crystal  case  method  remark  equilibrium trap charge state with EF at Ev of a-InGaZn4O7 [e]
N on O's site with added H near the interface of amorphous Al2O3 on amorphous InGaZn4O7  6.4 Å into the amorphous InGaZn4O7 from interface 1  HISS  one site in one model; shallow levels aren't counted; includes a wider rearrangement of the stack; a more oxidized form may be more stable  6
O-deficient site (V_O) with added N close to the a-HfO2/a-InGaZn4O7 interface  in the amorphous InGaZn4O7, 1.8 Å away from interface 1  HSE06 hybrid DFT  one site in one model; shallow levels aren't counted; the defect moves or rebonds away from this site; includes a wider rearrangement of the stack; a more oxidized form may be more stable  5